Calculated properties

We ran HSE06 + spin-orbit coupling on electrons in Y6NiBr10 (P-1) and found that its maximum S²σ/τ at 300 K is 12 ×10¹⁰ W/(m K² s), its maximum S²σ/τ at 600 K is 26 ×10¹⁰ W/(m K² s) and its maximum S²σ/τ at 900 K is 34 ×10¹⁰ W/(m K² s). When CoO6Sr3Y (No. 167) is calculated with r2SCAN+U, the rms atomic displacement of strontium per Cartesian direction at 298 K is 0.072 angstrom, the rms atomic displacement of yttrium per Cartesian direction at 298 K is 0.061 angstrom, the rms atomic displacement of cobalt per Cartesian direction at 298 K is 0.056 angstrom and the rms atomic displacement of oxygen per Cartesian direction at 298 K is 0.077 angstrom.